{"formula": "bare CoSi2(111), ending in a Si-Co-Si trilayer", "case": "surface Co atom (bonded to 7 Si, and to Mo of the adsorbate; 0.8 Å below the adsorbate-free surface's top heavy atom) beside intact adsorbed MoOCl4, coverage 0.91 per nm²", "xc": "r2SCAN ΔSCF on r2SCAN+rVV10 geometries", "remark": "its lab check passed, but had no case like this; partly dissociated, with a bond stretched by over 18%; its calibration, in a metal, may not carry over; at best metastable, as a reacted form is lower", "core-level Co 2p3/2 binding energy (from the Fermi level, calibrated to one measured line) [eV]": 778.41}
{"formula": "pristine cobalt (0001) substrate", "case": "surface Co atom (bonded to 9 Co, and to 2 O of the adsorbate; 0.3 Å above the adsorbate-free surface's top heavy atom) beside the adsorbed product of the step O2 → O* + O* (O2 dissociates at its O-O bond), 1.19 nm⁻² coverage", "xc": "PBEsol ΔSCF on r2SCAN+rVV10 geometries", "remark": "its calibration, in a metal, may not carry over; the product may have lower forms; about the mean of a spin-split line", "core-level Co 2p3/2 binding energy (from the Fermi level, calibrated to one measured line) [eV]": 778.35}